First-principles data

According to optB88-vdW, Cs3LiF4 (space group Pm-3m) has a volume of 25.3 Å³/atom.

According to PET-OMAD-S (machine-learned potential), tetragonal titanium tantalum niobium nitride TiTa₂NbN₄ (space group I4̄m2) has a volume of 10.2 Å³/atom.